CsK2TlCl4 (P2/m, monoclinic) by TASK -> calculated direct band gap 6.329 eV
In3AlAs2Sb2 (Pmm2, orthorhombic) by N12 -> lowest Γ-point phonon frequency excluding acoustic modes (imaginary reported as negative) 36.27 cm-1
Hf4CdGaN2 (P-6m2) by PET-OMat-S (machine-learned potential) -> GH 76.45 GPa, Young's modulus E in the Hill approximation 194.1 GPa, C11 253.3 GPa, C12 84.03 GPa, C13 91.13 GPa, C33 223.2 GPa
InGa3P4 (P3m1, trigonal), (10-10) in-plane biaxial strain of -3% by rev-vdW-DF2 -> directionally averaged hole effective mass (harmonic mean) 0.279 m_0, elastic strain energy 20.94 meV/atom, average in-plane normal stress (+ tensile, − compressive) -5.197 GPa
Ba2GaTaO6 (Fm-3m, cubic) by SevenNet-l3i5 (machine-learned potential) -> compression modulus 148 GPa
Eu2MgH6 (P-3m1, trigonal) by DFT-PBEsol -> max. atomic spin moment ms 6.677 μ_B
Ti2PtSiGe (Immm) by DFT-r2SCAN (remark: doubtful: the average over energy may be far from the value at the Fermi level itself, and can even change the other way) -> density of states N(E) averaged over approximately EF ± 0.4 eV 0.601 states/eV per atom
Zr2B3 (Cmcm, orthorhombic), uniaxial [001] strain of +2% by DFT-r2SCAN -> lattice parameter a 3.527 Å, b 20.38 Å, c-axis length 3.262 Å, mass density 6.085 g cm⁻³, average distance from each atom to its closest neighbor 2.126 Å, min. B–1NN distance 1.834 Å
Mg2ZnSe2Te (Cmc21) by LAK -> electron effective mass 0.20 m_0
LaBiIn2O6 (P-6m2) by SevenNet-l3i5 (machine-learned potential) -> C44 56.44 GPa, Poisson's ratio (Voigt–Reuss–Hill average) 0.336, polycrystalline longitudinal elastic wave velocity vl 5.159 km s⁻¹, aggregate shear-wave velocity VS 2.562 km s⁻¹, Debye characteristic temperature from elastic data 340.6 K
MnGaNO (Pca2_1, orthorhombic) by mBJ (remark: not the ground state) -> electron effective mass 0.28 m_0
Cs2SCl2Br4 (I4/mmm, tetragonal) by HLE16 -> average high-frequency dielectric constant 2.997, zero-frequency electronic refractive index (directional average) 1.731, refractive index difference ne − no -0.117
SiSSe (P21/c) by r2SCAN+D3(BJ) (remark: doubtful) -> directionally averaged hole effective mass (harmonic mean) 1.781 m_0
C7H4BrNO (P21) by G0W0+BSE -> binding energy Eb of the lowest-energy direct exciton 1.072 eV, lowest bright exciton energy 4.029 eV, real part of the complex refractive index at 589 nm with excitonic effects 1.810
V (Im-3m, cubic), +2.25% strain along [111], no Poisson relaxation by DFT (LDA) -> density of states N(E) averaged over approximately EF ± 0.2 eV 1.758 states/eV per atom, average Fermi velocity 4.031 10⁵ m/s, elastic strain energy 4.469 meV/atom, axial stress under uniaxial loading (tensile positive) 5.020 GPa
BaCaAg2As2 (P-3m1, trigonal) by DFT-r2SCAN -> calculated direct band gap 0.251 eV
Sn5Ge4Si7 (Pm) by DFT-PBEsol -> ΔHf 0.14 eV atom⁻¹
Cd6TiO8 (Fm-3m, cubic) by GLLB-SC (remark: doubtful: the differences between the cells may be largely numerical noise or rounding) -> directionally averaged hole effective mass (harmonic mean) 1.065 m_0
Li4NCl (R-3m, rhombohedral), (10-10) in-plane biaxial strain of +1.5% by optB88-vdW -> elastic strain energy 1.591 meV/atom, average in-plane normal stress (+ tensile, − compressive) 1.319 GPa
C7H5IO2 (P2_1, monoclinic), pressure: 4.5 GPa by r2SCAN+D3(BJ) -> lowest Γ-point phonon frequency excluding acoustic modes (imaginary reported as negative) 42.44 cm-1
MnIr2Al3 (P4/mmm, tetragonal), (110) in-plane biaxial strain of -3.6% by PBEsol+DMFT -> largest long-lived d-shell local moment in the paramagnetic state 1.425 μ_B, maximum equal-time d-shell moment 2.241 μ_B, QP mass enhancement 2.687
Ag3BiSe4 (Fmm2, orthorhombic) by DFT-PBEsol -> average volume per atom 27.3 Å³/atom
C7H11NO4 (P21), at 2 GPa by DFT (LDA) (remark: doubtful) -> electron effective mass 3.55 m_0
Sc4Li4Te7Se (R3m, rhombohedral) by DFT-PBEsol -> ΔHf -1.19 eV atom⁻¹